First-principles data

(33-61) twin interface in TaN (WC type) / RPBE (remark: not checked against measurements) / σ_GB (grain boundary energy) 2.454 J/m2
(11-22)[1-100] symmetric tilt grain boundary in hcp Ti / DFT (r2SCAN) (remark: this method missed its lab check; r2SCAN puts another bulk phase lower; may depend on the cell's size; the boundary is a wide layer; sensitive to the k-points) / σ_GB (grain boundary energy) 0.128 J/m2 / excess volume normalized by grain boundary area 0.06 Å
the Σ3 (552)/(112)[1-10] asymmetric tilt grain boundary in bcc Nb / DFT (r2SCAN) (remark: this method missed its lab check) / grain boundary formation energy 1.241 J/m2 / area-normalised excess volume 0.13 Å
Σ5 (001) twist grain boundary in CsCl-type IrAl / DFT (r2SCAN) (remark: not checked against measurements; a lower structure may exist) / grain boundary formation energy 1.555 J/m2 / area-normalised excess volume 0.62 Å
asymmetric Σ3 (11 11 -4)//(1 1 16) tilt boundary about [1-10] in BCC W / DFT-PBEsol (remark: the same calculation in r2SCAN missed its lab check) / σ_GB (grain boundary energy) 1.803 J/m2
the Σ3 (112)[1-10] symmetric tilt grain boundary in rock-salt ZrN / DFT (r2SCAN) (remark: not checked against measurements) / grain boundary formation energy 2.204 J/m2 / area-normalised excess volume 0.45 Å
[1-10] asymmetric tilt boundary Σ9(5 5 11)/(1 1 13) of fcc Al / DFT (r2SCAN) (remark: this method missed its lab check; may depend on the cell's size) / grain boundary formation energy 0.524 J/m2 / area-normalised excess volume 0.27 Å
Σ9 (114)[1-10] STGB in fcc Rh / RPBE (remark: the same calculation in r2SCAN missed its lab check) / σ_GB (grain boundary energy) 1.109 J/m2
asymmetric 43.2° grain boundary (5 -8 4)/(-10 -2 1) (Σ35) in CsCl-type NiAl / DFT-PBEsol (remark: not checked against measurements; may depend on the cell's size) / grain boundary formation energy 1.13 J/m2
67° (-4 7 -1)/(1 -6 13) asymmetric grain boundary in C11b MoSi2 / RPBE (remark: not checked against measurements) / grain boundary formation energy 1.97 J/m2
Σ13 (510)[001] symmetric tilt grain boundary in diamond-cubic Ge / DFT-PBEsol (remark: not checked against measurements; may depend on the cell's size) / σ_GB (grain boundary energy) 0.520 J/m2
(20-21)[1-210] symmetric tilt grain boundary in hcp Zr / DFT-PBEsol (remark: the same calculation in r2SCAN missed its lab check) / σ_GB (grain boundary energy) 0.308 J/m2
(32-51) twin interface in MoP (WC type) / RPBE (remark: not checked against measurements) / σ_GB (grain boundary energy) 1.692 J/m2
the Σ35 (513)[11-2] symmetric tilt grain boundary in fluorite NiSi2 / DFT (r2SCAN) (remark: not checked against measurements; a lower structure may exist) / σ_GB (grain boundary energy) 0.938 J/m2 / excess volume normalized by grain boundary area 0.23 Å
Σ27 (552)[1-10] symmetric tilt grain boundary in fcc Cu / RPBE (remark: the same calculation in r2SCAN missed its lab check) / σ_GB (grain boundary energy) 0.748 J/m2
Σ11 (441)/(-2-25)[1-10] asymmetric tilt grain boundary in bcc Ta / RPBE (remark: the same calculation in r2SCAN missed its lab check; may depend on the cell's size) / σ_GB (grain boundary energy) 1.356 J/m2
the Σ3 (55-1)/(117)[1-10] asymmetric tilt grain boundary in CsCl-type RhAl / DFT (r2SCAN) (remark: not checked against measurements) / grain boundary formation energy 1.411 J/m2 / area-normalised excess volume 0.40 Å
the asymmetric 54.0° grain boundary (-2 -11 8)/(-4 -1 2) (Σ63) in L12 Al3Sc / DFT (r2SCAN) (remark: not checked against measurements) / grain boundary formation energy 1.17 J/m2
(321) twin boundary in θ-CuAl2 / DFT-PBEsol (remark: not checked against measurements) / σ_GB (grain boundary energy) 0.421 J/m2
Σ9 (111)/(-1-15)[1-10] asymmetric tilt grain boundary in rock-salt TiN / DFT (r2SCAN) (remark: not checked against measurements; a lower structure may exist) / grain boundary formation energy 2.459 J/m2 / area-normalised excess volume 0.53 Å
Σ39 (111) twist grain boundary in fcc Ir / DFT-PBEsol (remark: the same calculation in r2SCAN missed its lab check) / σ_GB (grain boundary energy) 0.961 J/m2
(132) twin in C54 TiSi2, axis convention a < b < c (shortest to longest) / DFT-PBEsol (remark: not checked against measurements) / σ_GB (grain boundary energy) 1.070 J/m2
Σ61 (11 1 0)[001] symmetric tilt grain boundary in bcc Mo / DFT (r2SCAN) (remark: this method missed its lab check) / grain boundary formation energy 1.396 J/m2 / area-normalised excess volume 0.13 Å
Σ27 (115)[1-10] symmetric tilt grain boundary in rock-salt HfN / DFT (r2SCAN) (remark: not checked against measurements) / grain boundary formation energy 1.75 J/m2 / area-normalised excess volume 0.69 Å
the asymmetric 27.8° grain boundary (2 -8 7)/(-10 4 1) (Σ13) in L12 Ni3Si / RPBE (remark: not checked against measurements; may depend on the cell's size) / grain boundary formation energy 1.11 J/m2
Σ41 (540)[001] symmetric tilt grain boundary in CsCl-type RuAl / DFT (r2SCAN) (remark: not checked against measurements; a lower structure may exist; may depend on the cell's size) / grain boundary formation energy 1.415 J/m2 / area-normalised excess volume 0.26 Å
(310) twin interface in NiSi (MnP type) / RPBE (remark: not checked against measurements) / σ_GB (grain boundary energy) 0.774 J/m2
Σ3 asymmetric tilt GB in fcc Ag, (22-1) plane of one grain facing (001) of the other, tilt axis [1-10] / DFT-PBEsol (remark: the same calculation in r2SCAN missed its lab check) / σ_GB (grain boundary energy) 0.441 J/m2
(40-41)[1-210] symmetric tilt grain boundary in hcp Ru / RPBE (remark: the same calculation in r2SCAN missed its lab check) / σ_GB (grain boundary energy) 1.632 J/m2
Σ9 (221)[1-10] symmetric tilt grain boundary in bcc Fe / RPBE (remark: the same calculation in r2SCAN missed its lab check) / σ_GB (grain boundary energy) 1.656 J/m2
asymmetric 60° grain boundary (0 -1 3)/(3 -2 3) in D023 Al3Zr / DFT-PBEsol (remark: not checked against measurements) / grain boundary formation energy 1.11 J/m2
WSi2 (C11b), (103)[010] symmetric tilt grain boundary / RPBE (remark: not checked against measurements) / σ_GB (grain boundary energy) 0.787 J/m2